[r2SCAN+rVV10] bare Ru(0001) surface, reaction MoO2Cl2 → MoOCl2* + O* at a full inhibitor layer of acetic acid (bound by AcOH → C2H3O2* + ½ H2; 7.6 per nm²), 1.57 nm² cell (remark: the inhibitors move aside, over an unknown barrier): Bader charge of the reacting Ru atom at the transition state = 0.28 e, Bader charge of the reacting Mo atom at the transition state = 2.39 e, Bader charge of the reacting O atom at the transition state = -0.99 e
[transition-state theory on rev-vdW-DF2//r2SCAN+rVV10 (no better than guessing on published processes)] bare W(110) versus amorphous Si₃N₄ with 4.3 NH₂ and 4.3 NH per nm², initial uptake of HfCl4 after the inhibitor iodoethane (100 Pa; a layer with a one-molecule gap in each cell wherever it stays), precursor at 10 Pa (remark: this method missed its lab check on sticking probabilities; first steps on ideal surfaces, not a film's selectivity; one patch of a glass that a learned potential made; the limits are for a further step that takes 1 s or no time; the slab has a lower form; this approach missed its lab check on selectivity; uptake on Si3N4 may be too high; uptake on W(110) may be too high): lower limit of log10 of the uptake rate on W(110) over that on Si3N4 (350 °C) = -2.7, upper limit of log10 of the uptake rate on W(110) over that on Si3N4 (350 °C) = 0.0
[hybrid DFT (HSE06)] Li adatom on a freestanding 2H-WS₂ monolayer (remark: depends on the cell's size; not checked against measurements): binding energy of the free neutral atom to the sheet (positive if bound) = 1.31 eV
[r2SCAN+SOC] tetragonal LaRh₂Ge₂ (lanthanum rhodium germanide) in I4/mmm, r2SCAN structure: ballistic conductance per area (across the (001) plane) = 0.572 ×10¹⁵ S/m², ballistic conductance per area (across the (100) plane) = 0.359 ×10¹⁵ S/m², ballistic conductance per area (across the (110) plane) = 0.353 ×10¹⁵ S/m², ballistic conductance per area (across the (101) plane) = 0.411 ×10¹⁵ S/m², ballistic conductance per area (across the (111) plane) = 0.388 ×10¹⁵ S/m²
[a collision-limit estimate on PBE0-D3(BJ) with Lindemann falloff] the gas-phase reaction SiBr(CH3)3 → SiBr(CH3)2 + CH3 (remark: not checked against measurements): log10 of an upper bound on the rate constant in s⁻¹ (300 °C, in 100 Pa of N2) = -14.8
[r2SCAN + T-matrix and Boltzmann transport] cubic AlSb (aluminum antimonide) in F4̄3m, Ni in an interstitial position (Niᵢ), neutral (remark: this method missed its lab check): lattice thermal conductivity at 300 K (1e17 defects/cm³) = 62.7 W/(m K), lattice thermal conductivity at 300 K (1e18 defects/cm³) = 61.5 W/(m K), lattice thermal conductivity at 300 K (1e19 defects/cm³) = 52.5 W/(m K), lattice thermal conductivity at 300 K (1e20 defects/cm³) = 28.6 W/(m K), lattice thermal conductivity at 300 K (1e21 defects/cm³) = 11.3 W/(m K)
[ωB97M-V/SMD//B3LYP-D4] EDA-assisted Si–Si hydrolysis step in aqueous silicon etching (cluster model SiH₂(SiH₃)-SiH₃), 3 further explicit waters, etchant at 1 mol/L, associative path (remark: this method missed its lab check): electronic energy of the third intermediate relative to the separated reactants (with the bond broken and a new group on the center) = 3.2 kJ/mol, electronic energy of the fourth transition state relative to the separated reactants (H transfer) = 25.9 kJ/mol, electronic energy of the product complex relative to the separated reactants = -98.2 kJ/mol
[r2SCAN + transition-state theory with r2SCAN vibrations] hexagonal Al₅W intermetallic in P6₃22, stoichiometric crystal (remark: this method missed its lab check on diffusion in compounds; a lower path may exist): Arrhenius activation energy at 300 °C of the net-transport (not tracer) diffusivity of whole formula units (in the basal plane) = 4.99 eV, log10 of the net-transport (not tracer) diffusivity of whole formula units in cm²/s at 100 °C (in the basal plane) = -65.7, log10 of the net-transport (not tracer) diffusivity of whole formula units in cm²/s at 300 °C (in the basal plane) = -42.1, log10 of the net-transport (not tracer) diffusivity of whole formula units in cm²/s at 400 °C (in the basal plane) = -35.6, prefactor of the net-transport (not tracer) diffusivity of whole formula units (in the basal plane) = 60 cm²/s, activation volume of the net-transport (not tracer) diffusivity of whole formula units (in the basal plane) = 0.58 atomic volumes
[r2SCAN ΔSCF] alpha-quartz SiO₂, oxygen divacancy (v_O–v_O), charge +2, atom: Si with 2 O at 1.57 to 1.59 Å and 1 Si at 2.41 Å, 1.3 Å from the defect (remark: such values missed their lab check; an unsure alignment; the frozen core may make Si's shifts 10 to 20% too large): core-level Si 2p binding-energy shift (relative to the perfect crystal) = 1.98 eV, initial-state part of the Si 2p shift (relative to the perfect crystal) = 2.48 eV
[HSE06 on r2SCAN+rVV10 geometries] polar orthorhombic (Pca21) Hf0.5Zr0.5O2 with Sc on 6.25% of the cation sites, compensating vacancies on 1.56% of the O sites and uncompensated vacancies on 3.12% of the O sites, stress-free, one quasi-random Hf15Zr15Sc2O61 cell, uniform polarization reversal with oxygen crossing the cation planes, through Pbcm (remark: not checked against measurements): switching barrier = 180.2 meV per formula unit
[hybrid DFT (HSE06)] O vacancy holding two H in amorphous In-Ga-Zn oxide (In:Ga:Zn = 2:1:1), mean over sites (remark: a learned potential made the glass; not checked against measurements; a larger cell would probably lower r2SCAN's barrier at some sites): lowest single-hop barrier (charge 0, from two H on metals to H2) = 1.41 eV
[hybrid DFT (HSE06)] monoclinic (P21/c) ZrO2 with Ga on 3.12% of the cation sites, Sc on 3.12% of the cation sites and compensating vacancies on 1.56% of the O sites, stress-free, one quasi-random Zr30GaScO63 cell (remark: not checked against measurements): calculated band gap (counting any defect levels) = 5.18 eV
[LAK on r2SCAN geometries] amorphous InGaZnO_x (In/Ga/Zn molar ratio 1/1/2), Ga atom (bonded to 4 O; 2.45 Å from the defect) at interstitial H (charge -1; as a hydroxyl; nearest metals Ga at 2.5 Å, Zn at 2.8 Å, In at 2.9 Å, Ga at 3.0 Å and Zn at 3.3 Å) (remark: such values missed their lab check; a learned potential made the glass; metals trap two of the electrons, and in HSE06 such forms are almost never as stable as charge +1; includes a lasting rearrangement of the glass): quadrupole coupling C_Q of ⁷¹Ga = -16.1 MHz
[HSE06 on r2SCAN geometries] amorphous In-Ga-Zn oxide (In:Ga:Zn = 2:2:1), metal atom (of those within 4 Å) whose 1s level changes most at interstitial H (charge +1) (remark: such values missed their lab check, which had only other elements; a learned potential made the glass; some sites include a lasting rearrangement of the glass): size of the quadrupole coupling C_Q of ¹¹⁵In (mean over 11 sites where that is In) = 256 MHz, size of the quadrupole coupling C_Q of ¹¹⁵In (lowest of 11 sites where that is In) = 119 MHz, size of the quadrupole coupling C_Q of ¹¹⁵In (highest of 11 sites where that is In) = 396 MHz, scatter (1σ) of the size of the quadrupole coupling C_Q of ¹¹⁵In (over 11 sites where that is In) = 100 MHz, size of the quadrupole coupling C_Q of ¹¹⁵In (mean over the 7 sites where it's bonded to 5 O) = 263 MHz, size of the quadrupole coupling C_Q of ¹¹⁵In (mean over the 4 sites where it's bonded to 6 O) = 244 MHz
[B2GP-PLYP-D3(BJ)//ωB97X-D3(BJ)] gas-phase dissociative ionization e⁻ + As(vinyl)2 → As(vinyl) + C2H3⁺ + 2 e⁻ (remark: not checked against measurements): thermochemical threshold energy at 0 K = 11.63 eV
[LAK + Boltzmann transport with a constant mean free path] Sr3Al2Ge2 in Immm, r2SCAN structure, axes a < b < c (remark: not checked against measurements): transverse orbital magnetoresistance Δρ/ρ (averaged over three axes, with field times mean free path at 100 T nm) = 0.57 %, transverse orbital magnetoresistance Δρ/ρ (averaged over three axes, with field times mean free path at 1000 T nm) = 30 %, longitudinal orbital magnetoresistance Δρ/ρ (averaged over three axes, with field times mean free path at 100 T nm) = 0.22 %, longitudinal orbital magnetoresistance Δρ/ρ (averaged over three axes, with field times mean free path at 1000 T nm) = 8.5 %
[RPBE//rev-vdW-DF2] the reaction cyclo[CH2CH2CH2CH2CH2]* → cyclo[CH2CH2CH2CH2CH]* + H* on Hf/N-terminated HfN(100) (remark: the program warned about an electronic state; the reactant is unbound in this method, so this means little): activation barrier from the adsorbed reactant = 1.36 eV
[rev-vdW-DF2] van der Waals stack of 4 MoS₂ monolayers in AbA/CaC/BcB/CbC registry, sites lettered from the bottom, anions in capitals (remark: not checked against measurements): spacing between the facing atomic planes of layers 1 and 2 (from the bottom) = 3.018 Å, spacing between the facing atomic planes of layers 2 and 3 (from the bottom) = 3.017 Å, spacing between the facing atomic planes of layers 3 and 4 (from the bottom) = 3.041 Å
[ωB97M-V//ωB97X-D3(BJ)] gaseous Sn(SiH3)⁺, cation of: (silyl)tin: ground-state spin multiplicity = 1
[HSE06-D3(BJ)//r2SCAN+rVV10] Si(100)-(2×1), with one Cl on each dimer atom, etch step (*Si)GeCl3 + Cl(g) → *Si• + GeCl4(g) (Cl• breaking the last Ge-Si back bond, from the Ge side; once the site has reacted with 2 Cl2; Ge in place of the reacting Si atom), 1.18 nm² cell (remark: this method missed its lab check on barriers; a lower path may exist; includes the strain of a crowded layer; semilocal DFT tends to lower or remove radicals' barriers): activation barrier (from the adsorbed state) = 0.57 eV
[DFT (r2SCAN)] amorphous InGaZnO_x (In/Ga/Zn molar ratio 1/3/2), Ga atom (bonded to 4 O; 3.10 Å from the defect) at an O vacancy holding one H (charge +1; as H on metal; the missing O was bonded to 1 In, 1 Ga and 1 Zn; nearest metals Zn at 1.7 Å, Ga at 2.0 Å, In at 2.6 Å, Ga at 3.1 Å and Ga at 3.2 Å) (remark: not checked against measurements; a learned potential made the glass; without the cell's charged background, about 0.2 eV higher per unit of positive charge; with the core hole its sign may differ): initial-state Ga 1s binding-energy shift (relative to its element's mean in the defect-free film) = 0.28 eV, initial-state Ga 1s binding-energy shift (relative to the same atom without the defect) = 0.12 eV
[r2SCAN+rVV10] cluster of 4 In atoms on the bare monoclinic HfO₂(1̄11) surface, unreacted with the surface (remark: this method missed its lab check): energy of the heaped or upright form less the flat-lying form = 0.31 eV
[hybrid DFT (HSE06)] zinc-blende SiC, Mg-on-C substitution (Mg_C) (remark: this charge state isn't settled): distance from the Mg atom to its nearest neighbour, C (charge +4) = 2.13 Å, displacement of the Mg atom from the lattice site (charge +4) = 1.30 Å, distance from the Mg atom to its nearest neighbour, C (charge +3) = 2.14 Å, displacement of the Mg atom from the lattice site (charge +3) = 1.28 Å, distance from the Mg atom to its nearest neighbour, C (charge +1) = 2.14 Å, displacement of the Mg atom from the lattice site (charge +1) = 1.27 Å
[ωB97M-V without VV10//ωB97X-D3(BJ)] gaseous Al(SiH3)2, name: bis(silyl)aluminium: dipole moment = 0.96 D